DFT results

Crystal  System  Functional  Remark  Bader charge QB (reacting Si, TS) [e]  Bader charge QB (reacting F, TS) [e]
(0001) face of alpha-quartz SiO₂ bearing 9.7 fluorine atoms per square nanometer  etch step (*O)2SiF2 + HF(g) + H2O(g) → (*O)SiF3 + *OH + H2O(g) (HF breaking the Si-O back bond, with H2O as the proton's relay), 1.44 nm² surface cell  r2SCAN+rVV10  the saddle may be that of another motion; charges from the smooth valence density  3.29  -0.84